Calculated properties

| compound | space group | theory | remark | energy of mixing from Nb4Ru and Ta4Ru in the R-3m structure [meV/atom] |
|---|---|---|---|---|
| Ta₁₀Nb₂Ru₃ | Cm | r²SCAN+D3(BJ) | doubtful: it includes the strain energy of another functional's geometry | -17.08 |